DFT results

Q: What does TPSS give for Li2MgGeSe3S (P1)?
A: The V/N is 23.9 A^3/atom.

Q: What does PBEsol give for MoNi₂Al (P4/mmm)?
A: The lowest optical phonon frequency at Γ (imaginary shown as negative) is 164.9 1/cm.

Q: What does HSE06 give for Hf3GeO8 (Pmmm)?
A: The V/N is 11.8 A^3/atom.

Task: estimate the PET-MAD-S 1.6 (machine-learned potential) result for MgAgGaSe₃ (Cm).
Answer: lowest optical phonon frequency at Γ (imaginary shown as negative) 39.60 1/cm